Calculations on Si substituting for Al at the coincidence interface of Al3Sc(111) with Ti-terminated TiN(111) (one solute atom per 0.87 nm², matched at 1:4 surface cells, rotated by 0°, TiN strained by -3.4% and -3.4%) with r2SCAN (remark: this method missed its lab check; an idealized interface, with no sites tried inside the TiN; the conductor would break within itself first) yield a free-surface minus interface segregation energy per solute atom (Rice-Wang, negative = embrittling), with the solute on the Al3Sc fracture surface of -0.19 eV and a ΔW_sep (solute on the Al3Sc fracture surface) of -0.04 J m-2.

Calculations on CO adsorbed on fluorinated anatase TiO2(101), with 5.2 terminal F and 5.2 bridging F per nm² (coverage 0.86 per nm², intact) with ωB97M-V//r2SCAN+rVV10 (remark: not checked against measurements) yield an adsorption energy E_ads (negative = exothermic) of -0.15 eV.

Calculations on a C atom (in C2H4O; bonded to 3 H and C) of reacted MeCHO (turned into C2H6NO (with NH2 from the slab, on Si)) on amorphous Si2N2O with 1.7 NH2, 3.4 OH and 3.4 NH per nm² (adsorbate coverage of 0.85 per nm²) with PBEsol ΔSCF on r2SCAN+rVV10 geometries (remark: its lab check passed, but had no case like this; one small patch, and a learned potential made the glass; the surface is metastable, as it has a lower form; other products may be lower) yield a C 1s binding energy (referenced to the vacuum level of the adsorbate-free surface, calibrated to one measured line) of 290.12 eV.

With r2SCAN-D4//ωB97X-D3(BJ), we obtain for the gas-phase dissociative ionization e⁻ + HfCl2(OiPr) → HfCl2 + OiPr⁺ (rearranged) + 2 e⁻ (remark: not checked against measurements) a thermochemical onset at 0 K of 11.10 eV.

With ωB97M-V/SMD//B3LYP-D4 with no outer waters, we obtain for the aqueous half-reaction [MoO3Cl2(H2O)]²⁻ + H⁺ + e⁻ ⇌ [MoO2Cl2(OH)]²⁻ + H2O (remark: this method missed its lab check; the method's mean absolute error on like measurements is 0.49 V) a standard electrode potential relative to the standard hydrogen electrode (SHE) of 0.26 V.

With r2SCAN+rVV10//rev-vdW-DF2, we obtain for CH3C(CH2)OH adsorbed on the Ir(111) surface (remark: the same calculation in rev-vdW-DF2 missed its lab check) an E_ads (negative if bound) of -1.89 eV and a ΔE_form with CH4, H2O and H2 gases as the energy reference of 1.83 eV.

Calculations on a suspended (110)-oriented film, 0.73 nm in thickness, of cubic gold (space group Fm-3m, cubic) (5 monolayers) with PBEsol on rescaled r2SCAN geometries yield a DOS at EF of 0.295 states/(eV atom).

Calculations on interstitial H in amorphous In-Ga-Zn oxide (In:Ga:Zn = 3:1:2) (168-atom sample no. 5) with r2SCAN + transition-state theory (remark: a learned potential made the glass; the activation energy is too high, to judge by measurements) yield an activation energy Ea for diffusion of the defect with charge +1 between 100 and 400 °C of 1.11 eV and a log10 of the Arrhenius prefactor of the diffusivity in cm²/s for charge +1 between 100 and 400 °C of -1.6.

Calculations on the etch step (*Si)2(*SiH)SiH + H2O2(g) → (*Si)2(*SiH)Si(OH) + H2O(g) (H2O2 replacing H) on mono-H-terminated Si(100)-(2×1) (one H bonded to each dimer atom) (lateral cell area of 1.18 nm²) with HSE06-D3(BJ)//r2SCAN+rVV10 (remark: not checked against measurements) yield an energy of reaction between the separated reactants and the separated products of -4.21 eV.

Calculations on rutile TiO2 with 2 Sc for Ti and 1 O vacancy in 8 formula units (lowest arrangement found, (110) film at -2% biaxial strain, space group Imm2) with r2SCAN+rVV10 (remark: not checked against measurements; for one orientation of the dopants) yield a ⟨Ti–X⟩ bond length of 1.889 Å, a d_min of Ti bonds of 1.749 Å, an effective coordination number of Ti of 5.1, a maximum titanium offset with respect to its site in the ideal structure of 0.42 Å, a ⟨Sc–X⟩ bond length of 2.080 Å and a d_min of Sc bonds of 2.041 Å.

Calculations on the gas-phase dissociative ionization e⁻ + C3H8 → iPr + H⁺ + 2 e⁻ (parent molecule: propane) with B2GP-PLYP-D3(BJ)//ωB97X-D3(BJ) (remark: this method's mean absolute error is over its lab check's limit) yield a thermochemical onset at 0 K of 17.64 eV.

Calculations on the appearance of Cl⁺ from gaseous TaH2Cl under electron impact (co-products: TaH2 + 2 e⁻) with B2GP-PLYP-D3(BJ)//ωB97X-D3(BJ) (remark: not checked against measurements; a ground state's spin is unsure) yield a thermochemical onset at 0 K of 18.19 eV.

With rev-vdW-DF2, we obtain for cyclo[CH2CH2CH2CH2CHCH] adsorbed on the mixed Ru/Si-terminated (110) surface of CsCl-type RuSi (remark: this method missed its lab check on binding energies) an adsorption free energy in the harmonic approximation at 200 °C and 10 Pa of 0.37 eV, an adsorption free energy in the harmonic approximation at 300 °C and 10 Pa of 0.63 eV and an adsorption free energy in the harmonic approximation at 400 °C and 10 Pa of 0.89 eV.

With HSE06, we obtain for B on Si's site in α-quartz SiO2 (space group P3221) (charge +1, spin 1, about C2 symmetry, nucleus: Si with 4 O at 1.60 to 1.63 Å, 3.87 Å from the atom with the most spin, mean of 2 alike) (remark: a lower, rearranged state exists; HSE06, which gave the structure, may spread the hole too far) a net spin within the atom's Voronoi cell of 0.000 electrons and a PAW-sphere p spin population of the atom of -0.001 electrons.

Calculations on HF adsorbate on (2×1)-reconstructed diamond(100) terminated by one H per surface dimer atom (associative (non-dissociative) adsorption at 0.99 nm⁻²) with RPA+rSE@PBEsol//r2SCAN+rVV10 (remark: not checked against measurements) yield an adsorption energy E_ads (negative = exothermic) of -0.11 eV.

With HSE06 ΔSCF on r2SCAN geometries, we obtain for a-InGaZnO4 at a low density of 4.75 g/cm³ (melt-quench model no. 7, without defects) (remark: such values missed their lab check; a learned potential made the glass) a mean O 1s − In 3d core-level binding energy difference minus that of crystalline In2O3 of 0.08 eV, a change in mean [BE(O 1s) − BE(Ga 2p)] vs. crystalline β-Ga2O3 of -0.27 eV and a mean O 1s − Zn 2p core-level binding energy difference minus that of crystalline ZnO of -0.40 eV.